Simulation summary

## triclinic TiZrHfTe5S [P1]
HSE06+D3(BJ) results
density of states N(E) averaged over approximately E_F ± 0.4 eV: 0.227 states/eV per atom
mixing energy relative to HfZrTiS6 and HfZrTiTe6 in the P312 structure: 19.45 meV/atom

## InGa3Sb2 [P-3m1]
r²SCAN results
density of states N(E) averaged over approximately E_F ± 0.4 eV: 0.363 states/eV per atom
highest Γ-point phonon frequency of the simulation cell: 137.6 1/cm

## NiWS4 [P2/c]
GGA-PBEsol results
density of states N(E) averaged over approximately E_F ± 0.4 eV: 0.596 states/eV per atom

## CrSe2 [P-3m1]
r2SCAN+rVV10 results
density of states N(E) averaged over approximately E_F ± 0.4 eV: 0.517 states/eV per atom
spin polarisation near the Fermi level: 53.01 %
highest Γ-point phonon frequency of the simulation cell: 261.0 1/cm
maximum local spin moment: 2.761 Bohr magnetons

## cubic titanium monosilicide [Fm-3m]
MS-B86bl results
density of states N(E) averaged over approximately E_F ± 0.4 eV: 0.323 states/eV per atom

## tetragonal Ir3Si [I4/mcm]
LDA results
density of states N(E) averaged over approximately E_F ± 0.4 eV: 0.618 states/eV per atom

## tetragonal ordered Ba0.5Sr0.5MgSi0.25Ge0.75 [I4mm]
optB86b-vdW results
density of states N(E) averaged over approximately E_F ± 0.4 eV: 0.155 states/eV per atom

## MgNbN2 [R-3m]
r2SCAN+SOC results
density of states N(E) averaged over approximately E_F ± 0.4 eV: 0.336 states/eV per atom

## rhombohedral NbTi2Se6 [R-3]
r2SCAN+D3(BJ) results
density of states N(E) averaged over approximately E_F ± 0.4 eV: 0.462 states/eV per atom
highest Γ-point phonon frequency of the simulation cell: 314.6 1/cm

## orthorhombic RuLaSi3 [Fmm2]
r²SCAN results
density of states N(E) averaged over approximately E_F ± 0.4 eV: 0.367 states/eV per atom
highest Γ-point phonon frequency of the simulation cell: 395.1 1/cm

## trigonal ordered SnCd2Se0.5Te2.5 [P3m1], with the lattice vectors of Sn2Ge4SeTe5
LDA results
remark: doubtful
density of states N(E) averaged over approximately E_F ± 0.4 eV: 0.279 states/eV per atom

## monoclinic SbN2S2 [C2/m]
LDA results
density of states N(E) averaged over approximately E_F ± 0.4 eV: 0.337 states/eV per atom
highest Γ-point phonon frequency of the simulation cell: 2361 1/cm

## trigonal Pt9NiMn2 [P-3m1], (0001) biaxial strain, ε_∥ = +2.4%, ε_⊥ = 0
WC results
density of states N(E) averaged over approximately E_F ± 0.4 eV: 1.129 states/eV per atom
spin polarisation near the Fermi level: -1.82 %
maximum local spin moment: 3.781 Bohr magnetons

## tetragonal ordered RuRh2In2.5Ga0.5 [I4mm]
GGA-PBEsol results
density of states N(E) averaged over approximately E_F ± 0.4 eV: 0.427 states/eV per atom
G_H: 75.76 GPa
VRH Young's modulus: 199.8 GPa
highest Γ-point phonon frequency of the simulation cell: 233.1 1/cm
mixing energy relative to RuRh2Ga3 and RuRh2In3 in the P4/mmm structure: 22.26 meV/atom
polycrystalline Poisson's ratio ν (Hill average): 0.319

## CaNiOS [Cmc21]
GGA-PBEsol results
density of states N(E) averaged over approximately E_F ± 0.4 eV: 0.867 states/eV per atom
highest Γ-point phonon frequency of the simulation cell: 518.6 1/cm

## Sr2Au2Zn3Si3 [C2]
r²SCAN results
density of states N(E) averaged over approximately E_F ± 0.4 eV: 0.333 states/eV per atom
highest Γ-point phonon frequency of the simulation cell: 270.1 1/cm

## trigonal Al8YLa3 [P3m1]
HSE results
density of states N(E) averaged over approximately E_F ± 0.4 eV: 0.500 states/eV per atom

## HfTa2Mo3C6 [P4/mmm]
optPBE-vdW results
density of states N(E) averaged over approximately E_F ± 0.4 eV: 0.479 states/eV per atom

## tetragonal ordered LaRuSi0.25Ge0.75 [I4mm]
HISS results
density of states N(E) averaged over approximately E_F ± 0.4 eV: 0.557 states/eV per atom
mixing energy relative to LaRuGe and LaRuSi in the P4/nmm structure: 0.008 meV/atom

## monoclinic ordered Hf0.25Zr0.75S0.5SeTe0.5 [Cm]
LDA results
density of states N(E) averaged over approximately E_F ± 0.4 eV: 0.180 states/eV per atom

## InGaAl2SbAs3 [Cm]
WC results
density of states N(E) averaged over approximately E_F ± 0.4 eV: 0.414 states/eV per atom

## tetragonal CuPd3Mn2 [P4/mmm]
LDA (VWN) results
density of states N(E) averaged over approximately E_F ± 0.4 eV: 0.496 states/eV per atom
maximum local spin moment: 3.524 Bohr magnetons

## MgCoSb [F-43m]
LDA results
density of states N(E) averaged over approximately E_F ± 0.4 eV: 0.891 states/eV per atom

## monoclinic Mo3Nb2Al [P2/m]
LDA results
density of states N(E) averaged over approximately E_F ± 0.4 eV: 0.839 states/eV per atom